{"compound": "gas-phase reaction Ge(nBu)Cl3 → GeCl3 + nBu", "method": "a collision-limit estimate on CCSD(T)//PBE0-D3(BJ)", "remark": "not checked against measurements", "log10 of an upper bound on the high-pressure rate constant in s⁻¹ at 200 °C": -16.4, "log10 of an upper bound on the high-pressure rate constant in s⁻¹ at 300 °C": -10.0, "log10 of an upper bound on the high-pressure rate constant in s⁻¹ at 400 °C": -5.5}
{"compound": "the gas-phase reaction LaCp2(NEt2) → LaCp2 + NEt2", "method": "a collision-limit estimate on PBE0-D3(BJ)", "remark": "not checked against measurements", "log10 of an upper bound on the high-pressure rate constant in s⁻¹ at 200 °C": -16.7, "log10 of an upper bound on the high-pressure rate constant in s⁻¹ at 300 °C": -10.4, "log10 of an upper bound on the high-pressure rate constant in s⁻¹ at 400 °C": -6.0}
{"compound": "the gas-phase reaction Ti(SiH3)(NMe2)3 → Ti(SiH3)(NMe2)2 + NMe2", "method": "a collision-limit estimate on PBE0-D3(BJ)", "remark": "not checked against measurements", "log10 of an upper bound on the high-pressure rate constant in s⁻¹ at 200 °C": -15.9, "log10 of an upper bound on the high-pressure rate constant in s⁻¹ at 300 °C": -9.5, "log10 of an upper bound on the high-pressure rate constant in s⁻¹ at 400 °C": -5.0}
{"compound": "the gas-phase reaction CoCp(CO)(thf) → CoCp(CO) + THF", "system": "thf: tetrahydrofuran", "method": "a collision-limit estimate on ωB97M(2)//PBE0-D3(BJ)", "remark": "not checked against measurements; a ground state's spin is unsure; at the collision or kT/h limit", "log10 of an upper bound on the high-pressure rate constant in s⁻¹ at 200 °C": 13.0}
{"compound": "the gas-phase reaction SiCl3(NEtMe) → SiCl3 + NEtMe", "method": "a collision-limit estimate on ωB97M-V//PBE0-D3(BJ)", "remark": "not checked against measurements", "log10 of an upper bound on the high-pressure rate constant in s⁻¹ at 200 °C": -25.4, "log10 of an upper bound on the high-pressure rate constant in s⁻¹ at 300 °C": -17.5, "log10 of an upper bound on the high-pressure rate constant in s⁻¹ at 400 °C": -12.0}
{"compound": "the gas-phase reaction BiMe2F → BiMe2 + F", "method": "a collision-limit estimate on PBE0-D3(BJ)", "remark": "not checked against measurements", "log10 of an upper bound on the high-pressure rate constant in s⁻¹ at 200 °C": -28.6, "log10 of an upper bound on the high-pressure rate constant in s⁻¹ at 300 °C": -20.7, "log10 of an upper bound on the high-pressure rate constant in s⁻¹ at 400 °C": -15.2}
{"compound": "gas-phase reaction B(NCO)3 → B(NCO)2 + NCO", "method": "a collision-limit estimate on PBE0-D3(BJ)", "remark": "not checked against measurements", "log10 of an upper bound on the high-pressure rate constant in s⁻¹ at 200 °C": -40.3, "log10 of an upper bound on the high-pressure rate constant in s⁻¹ at 300 °C": -29.9, "log10 of an upper bound on the high-pressure rate constant in s⁻¹ at 400 °C": -22.6}
{"compound": "gas-phase reaction Zr(iPr)4 → Zr(iPr)3 + iPr", "method": "a collision-limit estimate on ωB97M-V//PBE0-D3(BJ)", "remark": "not checked against measurements", "log10 of an upper bound on the high-pressure rate constant in s⁻¹ at 200 °C": -10.6, "log10 of an upper bound on the high-pressure rate constant in s⁻¹ at 300 °C": -5.3, "log10 of an upper bound on the high-pressure rate constant in s⁻¹ at 400 °C": -1.6}
{"compound": "the gas-phase reaction YCp2Et → YCp2 + Et", "method": "a collision-limit estimate on ωB97M-V//PBE0-D3(BJ)", "remark": "not checked against measurements", "log10 of an upper bound on the high-pressure rate constant in s⁻¹ at 200 °C": -11.9, "log10 of an upper bound on the high-pressure rate constant in s⁻¹ at 300 °C": -6.4, "log10 of an upper bound on the high-pressure rate constant in s⁻¹ at 400 °C": -2.6}
{"compound": "gas-phase reaction GaMe2(OtBu) → GaMe2 + OtBu", "method": "a collision-limit estimate on r2SCAN-D4//PBE0-D3(BJ)", "remark": "not checked against measurements", "log10 of an upper bound on the high-pressure rate constant in s⁻¹ at 200 °C": -22.6, "log10 of an upper bound on the high-pressure rate constant in s⁻¹ at 300 °C": -15.3, "log10 of an upper bound on the high-pressure rate constant in s⁻¹ at 400 °C": -10.1}
{"compound": "gas-phase reaction GaMe3(NCMe) → GaMe3 + MeCN", "system": "NCMe: acetonitrile", "method": "a collision-limit estimate on PBE0-D3(BJ)", "remark": "not checked against measurements", "log10 of an upper bound on the high-pressure rate constant in s⁻¹ at 200 °C": 12.8}
{"compound": "gas-phase reaction SnF3Cl → SnF3 + Cl", "method": "a collision-limit estimate on CCSD(T)//PBE0-D3(BJ)", "remark": "not checked against measurements", "log10 of an upper bound on the high-pressure rate constant in s⁻¹ at 200 °C": -21.7, "log10 of an upper bound on the high-pressure rate constant in s⁻¹ at 300 °C": -15.0, "log10 of an upper bound on the high-pressure rate constant in s⁻¹ at 400 °C": -10.3}
{"compound": "gas-phase reaction ZnH(hmds) → ZnH + hmds", "system": "hmds: bis(trimethylsilyl)amido", "method": "a collision-limit estimate on ωB97M(2)//PBE0-D3(BJ)", "remark": "not checked against measurements", "log10 of an upper bound on the high-pressure rate constant in s⁻¹ at 200 °C": -26.0, "log10 of an upper bound on the high-pressure rate constant in s⁻¹ at 300 °C": -18.1, "log10 of an upper bound on the high-pressure rate constant in s⁻¹ at 400 °C": -12.7}
{"compound": "gas-phase reaction Sr(NH2)2 → Sr(NH2) + NH2", "method": "a collision-limit estimate on PBE0-D3(BJ)", "remark": "not checked against measurements", "log10 of an upper bound on the high-pressure rate constant in s⁻¹ at 200 °C": -15.1, "log10 of an upper bound on the high-pressure rate constant in s⁻¹ at 300 °C": -9.6, "log10 of an upper bound on the high-pressure rate constant in s⁻¹ at 400 °C": -5.7}
{"compound": "gas-phase reaction ScCp2(OiPr) → ScCp2 + OiPr", "method": "a collision-limit estimate on ωB97M-V//PBE0-D3(BJ)", "remark": "not checked against measurements; unsure, as CCSD(T) disagrees", "log10 of an upper bound on the high-pressure rate constant in s⁻¹ at 200 °C": -28.3, "log10 of an upper bound on the high-pressure rate constant in s⁻¹ at 300 °C": -19.9, "log10 of an upper bound on the high-pressure rate constant in s⁻¹ at 400 °C": -13.9}
{"compound": "gas-phase reaction LaCl2(NHMe) → LaCl2 + NHMe", "method": "a collision-limit estimate on r2SCAN-D4//PBE0-D3(BJ)", "remark": "not checked against measurements", "log10 of an upper bound on the high-pressure rate constant in s⁻¹ at 200 °C": -22.2, "log10 of an upper bound on the high-pressure rate constant in s⁻¹ at 300 °C": -15.1, "log10 of an upper bound on the high-pressure rate constant in s⁻¹ at 400 °C": -10.1}
{"compound": "gas-phase reaction [Sr(OiPr)2]2 → 2 Sr(OiPr)2", "method": "a collision-limit estimate on ωB97M-V//PBE0-D3(BJ)", "remark": "not checked against measurements", "log10 of an upper bound on the high-pressure rate constant in s⁻¹ at 200 °C": -6.7, "log10 of an upper bound on the high-pressure rate constant in s⁻¹ at 300 °C": -1.7, "log10 of an upper bound on the high-pressure rate constant in s⁻¹ at 400 °C": 1.8}
{"compound": "the gas-phase reaction MnCl(CO)5 → Mn(CO)5 + Cl", "method": "a collision-limit estimate on CCSD(T)//PBE0-D3(BJ)", "remark": "not checked against measurements; a large T1 diagnostic", "log10 of an upper bound on the high-pressure rate constant in s⁻¹ at 200 °C": -17.8, "log10 of an upper bound on the high-pressure rate constant in s⁻¹ at 300 °C": -11.7, "log10 of an upper bound on the high-pressure rate constant in s⁻¹ at 400 °C": -7.4}
{"compound": "gas-phase reaction CoI3 → CoI2 + I", "method": "a collision-limit estimate on ωB97M-V//PBE0-D3(BJ)", "remark": "not checked against measurements; spin-contaminated; a ground state's spin is unsure; spin-orbit coupling is treated only roughly; the program warned about an electronic state", "log10 of an upper bound on the high-pressure rate constant in s⁻¹ at 200 °C": 7.5, "log10 of an upper bound on the high-pressure rate constant in s⁻¹ at 300 °C": 8.8, "log10 of an upper bound on the high-pressure rate constant in s⁻¹ at 400 °C": 9.8}
{"compound": "gas-phase reaction InPh3 → InPh2 + Ph", "method": "a collision-limit estimate on ωB97M-V//PBE0-D3(BJ)", "remark": "not checked against measurements", "log10 of an upper bound on the high-pressure rate constant in s⁻¹ at 200 °C": -14.8, "log10 of an upper bound on the high-pressure rate constant in s⁻¹ at 300 °C": -8.6, "log10 of an upper bound on the high-pressure rate constant in s⁻¹ at 400 °C": -4.3}
{"compound": "the gas-phase reaction [GaEt]2 → 2 GaEt", "method": "a collision-limit estimate on PBE0-D3(BJ)", "remark": "not checked against measurements; at the collision or kT/h limit", "log10 of an upper bound on the high-pressure rate constant in s⁻¹ at 400 °C": 13.1}
{"compound": "the gas-phase reaction GeCl3(acac) → GeCl2(acac) + Cl", "system": "acac: acetylacetonato", "method": "a collision-limit estimate on r2SCAN-D4//PBE0-D3(BJ)", "remark": "not checked against measurements", "log10 of an upper bound on the high-pressure rate constant in s⁻¹ at 200 °C": -18.9, "log10 of an upper bound on the high-pressure rate constant in s⁻¹ at 300 °C": -12.7, "log10 of an upper bound on the high-pressure rate constant in s⁻¹ at 400 °C": -8.3}
{"compound": "gas-phase reaction [ScBr3]2 → 2 ScBr3", "method": "a collision-limit estimate on PBE0-D3(BJ)", "remark": "not checked against measurements", "log10 of an upper bound on the high-pressure rate constant in s⁻¹ at 200 °C": -2.3, "log10 of an upper bound on the high-pressure rate constant in s⁻¹ at 300 °C": 1.4, "log10 of an upper bound on the high-pressure rate constant in s⁻¹ at 400 °C": 4.1}
{"compound": "gas-phase reaction Ir(hfac)(C2H4)2 → Ir(hfac)(C2H4) + C2H4", "system": "hfac: hexafluoroacetylacetonato", "method": "a collision-limit estimate on CCSD(T)//PBE0-D3(BJ)", "remark": "not checked against measurements", "log10 of an upper bound on the high-pressure rate constant in s⁻¹ at 200 °C": -6.9, "log10 of an upper bound on the high-pressure rate constant in s⁻¹ at 300 °C": -2.3, "log10 of an upper bound on the high-pressure rate constant in s⁻¹ at 400 °C": 0.9}